{"compound": "Ag9Ge2O8I", "space_group": "C2/m, no. 12", "system": "N-for-O substitution (NO) (site 3 of 3), 1 in 16", "method": "DFT-r2SCAN", "cell parameter a [Å]": 17.47, "lattice parameter b [Å]": 6.904, "unit-cell edge length c [Å]": 5.721, "d_avg (doped site to nearest atom) [Å]": 1.817, "ΔV_atom/V_atom [%]": 0.125}
{"compound": "Ba3Mg6Pt3AgAu2", "space_group": "Fmm2", "method": "SCAN+rVV10", "atomic volume [Å3/atom]": 23}
{"compound": "Y3InN2", "space_group": "P63/mmc, no. 194", "system": "neutral antisite Y on the In sublattice (YIn), 36-atom cell, from the pure elements", "method": "DFT-r2SCAN", "formation energy E_f [eV]": 1.9}
{"compound": "Zr4Sn", "space_group": "Imma, no. 74", "system": "Y-for-Zr substitution (YZr) (11-fold site), 6.25% Y", "method": "DFT-r2SCAN", "cell parameter a [Å]": 4.986, "lattice parameter b [Å]": 6.132, "unit-cell edge length c [Å]": 14.81, "⟨d_NN⟩ (dopant site, 11-fold coordination) [Å]": 3.193, "ΔV_atom/V_atom [%]": 1.493}
{"compound": "LaW2Si2C", "space_group": "P4/mmm, no. 123", "system": "Bi-for-Si substitution (BiSi), 1 in 8", "method": "DFT-r2SCAN", "energy of substitution [eV]": 2.2}
{"compound": "Nb2Mo3", "space_group": "P4/mmm, no. 123", "system": "neutral H interstitial defect (H_i), 40-atom cell, Mo-rich", "method": "BEEF-vdW", "remark": "doubtful: it includes the strain energy of another functional's geometry", "formation energy E_f [eV]": 0.2}
{"compound": "TiGeO4", "space_group": "I-4m2, no. 119", "system": "(100) slab, 7.4 Å film", "method": "DFT-HSE06", "calculated direct band gap [eV]": 4.786}
{"compound": "TaRh2", "space_group": "I41/amd, no. 141", "system": "(001) slab, 12.0 Å film", "method": "DFT-PBEsol", "specific surface energy [J m⁻²]": 2.9}
{"compound": "CdI2-type hafnium diselenide", "system": "I-for-Se substitution (ISe), 1 in 18", "method": "r2SCAN+D3(BJ)", "energy of substitution [eV]": 0.6}
{"compound": "ordered MnP0.5As0.5", "space_group": "Pmn21, no. 31", "method": "PBEsol+DMFT", "largest persistent d-electron local moment in the paramagnet [μB]": 1.283, "maximum instantaneous local moment of a d shell [μB]": 2.236}
{"compound": "KLa2TaO6", "space_group": "C2/m, no. 12", "method": "DFT-r2SCAN", "cell parameter a [Å]": 12.78, "lattice parameter b [Å]": 5.793, "unit-cell edge length c [Å]": 8.892}
{"compound": "Ti2VO4", "space_group": "Fdd2, no. 43", "system": "(100) slab, 7.1 Å film", "method": "DFT-PBEsol", "nearest-neighbor distance averaged over all atoms [Å]": 1.934, "separation of the film's two opposite outermost atomic planes [Å]": 6.180, "minimum nearest-neighbour distance [Å]": 1.850}